With r2SCAN, we obtain for ReAlO4 (space group C2/m) an area-weighted mean surface energy from the Wulff construction of 1.38 J/m², a dominant facet family's share of the equilibrium crystal shape (ECS) area of 43 %, an ECS flatness of 1.87, an elongation of the Wulff polyhedron of 1.22, an ECS sphericity of 0.84 and a formation energy of a 5 nm nanoparticle of -2.256 eV/atom.

With r²SCAN+rVV10, we obtain for Sn2Al3LaCa2O12 (space group I4_1/acd) a net spin moment of 0.00 μB/atom.

Calculations on Fe4CoAs3Se (space group Cm) with r2SCAN yield a crystallographic density Dx of 6.80 g/cc, a cohesive energy of 3.93 eV/atom and a DOS at the Fermi level of 0.394 per eV per atom.

Calculations on Ho2Se3O9 (space group P6_3/m) with r²SCAN+rVV10 yield a formation energy of -2.04 eV/atom.